DFT results

gas-phase formation of Mo(C$_{2}$H$_{5}$)F$_{5}$ and Zn(C$_{2}$H$_{5}$)F from MoF$_{6}$ and Zn(C$_{2}$H$_{5}$)$_{2}$ via ligand exchange; ωB97X-D3(BJ); length of the new zinc–fluorine bond in the second reaction product 1.76 Å; Zn-F Mayer BO (bond formed, product 2) 0.79; Zn Hirshfeld charge (product 2) 0.56 e
post-reactive complex for InF$_{3}$ + Zn(C$_{2}$H$_{5}$)$_{2}$ → In(C$_{2}$H$_{5}$)F$_{2}$ + Zn(C$_{2}$H$_{5}$)F (ligand exchange, gas phase), singlet state; ωB97X-D3(BJ); Zn–F distance (bond formed in the reaction) 1.97 Å; Mayer bond order of the Zn–F bond formed in the reaction 0.41